Calculated properties

Cu2AlBS4 [I-4] by a calculation of effective masses (r2SCAN on HSE06's structure, without spin-orbit coupling) → absolute CBM offset between spin channels 0.00 eV, splitting between the lowest and next conduction bands at the conduction band minimum 0.65 eV, minimum splitting between the top two valence bands near the VBM 0.13 eV, mh* along the lightest direction 1.56 m₀, maximum eigenvalue of the hole effective-mass tensor 1.83 m₀, magnitude of the exchange splitting of the valence band edge 0.00 eV
V2O5(100) surface [C2] by r2SCAN+rVV10 (remark: on (100), next to O) → E_ads(dissociated CH4, adjacent fragments, this run's functional) 0.27 eV